the Mn-Pd-Au compound MnPd9Au2 (P4/mmm) was studied in PBEsol+SOC, where its average DOS within approximately ±0.4 eV of the Fermi level equals 1.121 states/eV per atom, its max. atomic spin moment m_s equals 3.831 μ_B and its magnitude of the largest atomic orbital magnetic moment equals 0.014 μ_B.
Within DFT (PBEsol), MnFeCo2Pb2 (Pmc21) (on the lattice of MnFeCo2Ge2) is found to have an average DOS within approximately ±0.4 eV of the Fermi level of 0.914 states/eV per atom, a spin polarization near the Fermi level of -32.99 % and a max. atomic spin moment m_s of 2.437 μ_B.